According to r²SCAN, HgPo (space group Fm-3m) has a bulk modulus of 49 GPa. At the LDA level, cubic Sn₂Cu(111) (space group Fm-3m) (film thickness 18.5 Å) shows a work function of 4.40 eV. According to HSE12s, orthorhombic Al₅Rh₆Mn(010) (space group Cmmm) (film thickness 12.6 Å) has a net moment of 0.43 μB per atom. According to r2SCAN+D3(BJ), Rb2KCu3P2 (space group R-3m) (remark: doubtful: it includes the strain energy of another functional's geometry) has an energy of formation of -0.35 eV per atom. At the MS-PBEl level, trigonal NbTa₂CN₂ (space group P3m1) shows a density of states within about 0.4 eV of the Fermi level of 0.404 states/eV per atom. At the HSE level, monoclinic Au₂ThK₂Te₄ (space group C2/m) shows a volume of 35.1 Å³ per atom. According to LAK, Rb2CaSn2Se4 (space group C2/m) has a calculated smallest direct gap of 1.111 eV. According to PBEsol0, Se substituting for O (site 4 of 4) in CaGe2O5 (space group Pbam) (1 in 20) has a calculated widest gap near the Fermi level of 3.467 eV and a calculated gap between filled and empty levels of 3.467 eV. According to DD-r2SCANH, zinc-blende BP has a calculated widest gap near the Fermi level of 1.996 eV and a calculated gap between filled and empty levels of 1.996 eV. Experimentally, it has a band gap of 2.0 eV (adamantine, 300 K). According to r2SCAN+D3(BJ), a 2D form of triclinic HgHI (space group P1) (1L) has an energy of formation of -0.27 eV per atom. According to HSE, tetragonal YLa₄Mg₃(110) (space group P4/mmm) (film thickness 10.9 Å) has a calculated band gap of 0.00 eV. At the HSE level, a Bi atom occupying a Si lattice site in tetragonal SiS₂ (space group I-42d) (site fraction 1/16) shows a substitution energy of 2.90 eV.